Within r2SCAN+rVV10, CsHg3Cl7 in C2/m is found to have a volume of 28 Å³ per atom.
CaAg3Al2 in P6/mmm was studied in r²SCAN, where its energy of formation equals -0.2 eV per atom.
orthorhombic MgSiN2 in Pna21 was studied in r²SCAN, where its mean Bader charge (Mg) equals 1.70 e, its mean Bader charge (Si) equals 3.17 e and its mean Bader charge (N) equals -2.44 e.
La6FeAl2 in P-62m was studied in r²SCAN, where its resistivity times mean free path along worst axis equals 61.6 ×10⁻¹⁶ Ω m².
Within r2SCAN+rVV10, Ba3TeO4Br2 in Amm2 is found to have a field gradient Vzz (Te) of -40.1 ×10²¹ V/m², a field gradient's asymmetry (Te) of 0.00, a field gradient Vzz (O) of 9.90 ×10²¹ V/m², a field gradient's asymmetry (O) of 0.45, a quadrupole coupling size (O) of 6.13 MHz and a highest NQR line (O) of 1.77 MHz.
ZrCoGe in P4/nmm was studied in r²SCAN, where its shear modulus equals 70.3 GPa, its Young's modulus equals 179 GPa, its Poisson ratio equals 0.27, its density equals 7.73 g/cm³, its hydrostatic bulk modulus equals 126 GPa and its universal anisotropy index equals 0.65.
Within r²SCAN, Rh4Zn3Ge in I4/mmm is found to have a colour CIELAB (L*) of 77, a colour CIELAB (a*) of -4, a colour CIELAB (b*) of 0.00 and a colour CIELAB (C*) of 4.
The 119Sn Mössbauer spectrum of Y4Rh7Sn6 in Im-3m was studied in r²SCAN, where its isomer shift against CaSnO3 or SnO2 (Sn) equals 1.66 mm/s, its quadrupole splitting (Sn) equals -0.39 mm/s, its field gradient Vzz (Sn) equals 4.73 ×10²¹ V/m² and its field gradient's asymmetry (Sn) equals 0.00.
YMoB4 in Pbam was studied in r²SCAN, where its electron density of states mass equals 1.7 m_e, its effective density of conduction states at 300 K equals 5.6e+19 per cm³, its distance to the next conduction band equals 0.02 eV, its hole mass equals 0.48 m_e, its hole density of states mass equals 1.4 m_e and its effective density of valence states at 300 K equals 4.1e+19 per cm³.
Within r²SCAN, ZnGa5Al in P4/mmm is found to have an energy of formation of 0.1 eV per atom.
Within r²SCAN, Pt3B2 in R-3c is found to have a shear modulus of 82.9 GPa, a Young's modulus of 225 GPa, a Poisson ratio of 0.35, a density of 16.4 g/cm³, a hydrostatic bulk modulus of 250 GPa and a universal anisotropy index of 0.95.
Within r²SCAN, NbMnP in P-62m is found to have an energy of formation of -0.8 eV per atom.
Within r²SCAN, Y4RhSeS2 in P2/m is found to have a wavelength (dip in reflectance) of 670 nm and a reflectance (dip in reflectance) of 25 %.
Within r²SCAN, Ti2Mo3Si3 in Ibam is found to have a mean Bader basin volume (Ti) of 10.0 Å³, a mean Bader basin volume (Mo) of 15.6 Å³ and a mean Bader basin volume (Si) of 16.4 Å³.
Ce6SbS12 in R-3 was studied in r2SCAN+rVV10, where its sizes of spin moments (with spin-orbit coupling, Ce) equals 0.70 μB.
Within r²SCAN, KAu4Sn6 in Fddd is found to have an interband ε2 (0.5 eV) of 92, an interband ε2 (0.75 eV) of 59, an interband ε2 (1 eV) of 39, an interband ε2 (1.25 eV) of 33, an interband ε2 (1.5 eV) of 31 and an interband ε2 (2 eV) of 23.
Within r2SCAN+rVV10, ordered Sr0.5Ca0.5LaTe2 in P2/m is found to have a plasma frequency of 3.44 eV, a rms Fermi velocity of 5.65 ×10⁵ m/s, a resistivity times mean free path of 24.5 ×10⁻¹⁶ Ω m², a lowest plasma frequency of 2.97 eV, a highest plasma frequency of 3.70 eV and a resistivity times mean free path along best axis of 21.5 ×10⁻¹⁶ Ω m².
Within r2SCAN+U, FeP3O9 in Cc is found to have a mean Bader basin volume (Fe) of 7.4 Å³, a mean Bader basin volume (P) of 2.8 Å³ and a mean Bader basin volume (O) of 15.8 Å³.
Within r2SCAN shifted to the HSE06 gap, Ca3Al2TiSi3O13F2 in P-1 is found to have a refractive index at 589 nm (at 44° from c) of 1.74, a refractive index at 589 nm (at 43° from a) of 1.76 and a refractive index at 589 nm (at 4° from b) of 1.81.
dioxygen monofluoride in Cm was studied in r2SCAN+rVV10, where its net moment equals 0.0 μB per atom.
Within r²SCAN, IrPt7 in Fm-3m (remark: metallic, and in good metals electrons carry most of the heat) is found to have an electronic thermal conductivity by Wiedemann Franz at 300 K of 50 W/(m K), a bulk over shear modulus of 4.05, a longitudinal sound speed of 4.21 km/s, a transverse sound speed of 1.82 km/s, a mean sound speed of 2.05 km/s, a Debye temperature of 247 K and a minimum lattice thermal conductivity of 0.71 W/(m K).
Within r2SCAN+rVV10, TlCdCl2F in P21/m is found to have a mean electron mass of 0.69 electron masses.
Hf3Ni4Bi4 in I-42m was studied in r²SCAN, where its field gradient Vzz (Ni) equals -3.13 ×10²¹ V/m², its field gradient's asymmetry (Ni) equals 0.14, its quadrupole coupling size (Ni) equals 12.3 MHz and its highest NQR line (Ni) equals 6.15 MHz.
CdSnSbP in Cc was studied in r2SCAN+rVV10, where its mean Bader charge (Cd) equals 0.50 e, its mean Bader charge (Sn) equals 0.71 e, its mean Bader charge (Sb) equals -0.38 e and its mean Bader charge (P) equals -0.82 e.